First-principles data

## gas-phase dissociation butyrolactone → C4H5O2 (SMILES O=C1[CH]CCO1) + H, parent molecule: γ-butyrolactone
CCSD(T)//ωB97X-D3(BJ) results
remark: not checked against measurements
bond dissociation energy at 0 K: 4.05 eV

## bare tungsten(110), reaction [S]* + Hf(OtBu)4 → OtBu* + [S]Hf(OtBu)3* (Hf(OtBu)4 = tetrakis(tert-butoxo)hafnium) at a full inhibitor layer of butanethiol (bound by BuSH → C4H9* + S* + ½ H2; 2.7 per nm²), less one molecule per cell,, supercell area of 1.48 nm²
rev-vdW-DF2//r²SCAN+rVV10 results
remark: not checked against measurements; from a constrained structure, not a true saddle
transition-state energy (relative to the separated reactants): 0.44 eV
activation barrier (from the adsorbed state): 1.47 eV

## the reaction PF3* → PF2* + F* on Si-terminated PtSi(011) (axes b < a < c)
harmonic transition-state theory on RPBE//rev-vdW-DF2 results
remark: the reactant is unbound in this method, so this means little
log10 of the forward rate constant in s⁻¹ (200 °C): 7.5
log10 of the forward rate constant in s⁻¹ (300 °C): 8.6
log10 of the forward rate constant in s⁻¹ (400 °C): 9.4

## amorphous InGaZnO4 of low density (5.24 g/cm³), O atom (bonded to 1 In, 1 Ga and 1 Zn; 3.79 Å from the defect) at interstitial H (charge -1; as H on metal; nearest metals In at 1.8 Å, In at 1.9 Å, Zn at 2.8 Å, Zn at 3.0 Å and Zn at 3.3 Å)
LAK on r²SCAN geometries results
remark: such values missed their lab check; a learned potential made the glass; usually not the lowest form at this charge; includes a lasting rearrangement of the glass; the sign means little, as η is near 1
quadrupole coupling C_Q of ¹⁷O: -4.33 MHz